{"formula": "CaNi4O8", "sg": "R-3m", "xc": "optB88-vdW", "D(E) averaged from about 0.4 eV below to about 0.4 eV above E_F [states/eV per atom]": 0.613, "electron spin polarization in an energy window around E_F [%]": 39.84, "highest spin moment of any atom [Bohr magnetons]": 1.164}
{"formula": "V2W", "sg": "Fd-3m", "case": "Mo dopant on a vanadium site, substituted fraction x = 1/16", "xc": "r2SCAN meta-GGA", "D(E) averaged from about 0.4 eV below to about 0.4 eV above E_F [states/eV per atom]": 0.697}
{"formula": "CGeTi2", "sg": "R-3m", "xc": "DFT-LDA", "D(E) averaged from about 0.4 eV below to about 0.4 eV above E_F [states/eV per atom]": 0.548}
{"formula": "6R-tantalum(IV) sulfide", "case": "Te dopant on a S site (site 1 of 4), substituted fraction x = 1/16", "xc": "HSE06+D3(BJ)", "remark": "doubtful: the cells may differ in a second way, such as a distortion that only some of them made, so their differences needn't come from the stated change", "D(E) averaged from about 0.4 eV below to about 0.4 eV above E_F [states/eV per atom]": 0.355}
{"formula": "In2Mg6Zn", "sg": "P-62m", "case": "Cu dopant on a Mg site (12-fold site), substituted fraction x = 1/18", "xc": "rev-vdW-DF2", "D(E) averaged from about 0.4 eV below to about 0.4 eV above E_F [states/eV per atom]": 0.376}
{"formula": "TiV2", "sg": "Fd-3m", "case": "neutral Ti vacancy, 24-atom cell", "xc": "r2SCAN+rVV10", "D(E) averaged from about 0.4 eV below to about 0.4 eV above E_F [states/eV per atom]": 1.397}
{"formula": "AuInSb", "sg": "P3m1", "case": "neutral Au vacancy, supercell size: 27 atoms", "xc": "optB86b-vdW", "D(E) averaged from about 0.4 eV below to about 0.4 eV above E_F [states/eV per atom]": 0.507}
{"formula": "hexagonal Pd2Ge", "sg": "P-62m", "xc": "HSE06 hybrid DFT", "D(E) averaged from about 0.4 eV below to about 0.4 eV above E_F [states/eV per atom]": 0.182}
{"formula": "AtCs4O5", "sg": "I4", "case": "neutral O vacancy (site 2 of 2), supercell size: 30 atoms", "xc": "HSEsol", "remark": "doubtful: the average over energy may be far from the value at the Fermi level itself, and can even change the other way", "D(E) averaged from about 0.4 eV below to about 0.4 eV above E_F [states/eV per atom]": 0.187}
{"formula": "YAuBi2", "sg": "C2/m", "case": "neutral Au vacancy, 32-atom cell", "xc": "HSE06 hybrid DFT", "D(E) averaged from about 0.4 eV below to about 0.4 eV above E_F [states/eV per atom]": 0.367}
{"formula": "AlMoPd6", "sg": "P4/mmm", "xc": "r2SCAN meta-GGA", "D(E) averaged from about 0.4 eV below to about 0.4 eV above E_F [states/eV per atom]": 0.531, "electron spin polarization in an energy window around E_F [%]": 37.43, "highest spin moment of any atom [Bohr magnetons]": 0.955}
{"formula": "C5Ti8", "sg": "R-3m", "case": "Mn dopant on a Ti site (3-fold site), substituted fraction x = 1/16", "xc": "r2SCAN meta-GGA", "D(E) averaged from about 0.4 eV below to about 0.4 eV above E_F [states/eV per atom]": 0.463, "electron spin polarization in an energy window around E_F [%]": 3.87, "total magnetic moment per cell [Bohr magnetons]": 2.299, "highest spin moment of any atom [Bohr magnetons]": 3.045}
{"formula": "YbRh2Si2 (YRS)", "sg": "I4/mmm", "xc": "MS2", "D(E) averaged from about 0.4 eV below to about 0.4 eV above E_F [states/eV per atom]": 0.321}
{"formula": "AgPd4Sr", "sg": "F-43m", "case": "neutral Ag vacancy, supercell size: 24 atoms", "xc": "SCAN", "D(E) averaged from about 0.4 eV below to about 0.4 eV above E_F [states/eV per atom]": 0.585}
{"formula": "HfSi6TaZr", "sg": "P2", "case": "neutral Zr vacancy, supercell size: 36 atoms", "xc": "TASK", "D(E) averaged from about 0.4 eV below to about 0.4 eV above E_F [states/eV per atom]": 0.288}
{"formula": "Ti4Zn", "sg": "I4/mmm", "case": "neutral Ti antisite on the Zn site, supercell size: 25 atoms", "xc": "DFT-LDA", "D(E) averaged from about 0.4 eV below to about 0.4 eV above E_F [states/eV per atom]": 1.382}